DFT results

r2SCAN gives an O atom (bonded to 1 In and 3 Zn at 1.98 to 2.12 Å) in low-density a-InGaZnO₄ (ρ = 4.75 g/cm³) (defect-free, melt-quenched sample 5) (remark: such values missed their lab check; a learned potential made the glass) a ¹⁷O quadrupolar coupling constant C_Q of -3.16 MHz and an EFG asymmetry parameter η of 0.68.

rev-vdW-DF2 gives the band of the rock of CH3 bonded to N (the 3rd highest in wavenumber of 5 such; 2 modes per cell) at the reacting site after the step O-H* + SiMe2(NMe2)2 → O-SiMe(NMe2)2* + CH4 on OH-terminated α-cristobalite SiO₂(101) with 4.9 single Si-OH groups per nm² (1.6 nm² per periodic cell) (remark: such values missed their lab check in r2SCAN+rVV10; the product may have lower forms) an intensity-weighted mean harmonic frequency of 1141 1/cm.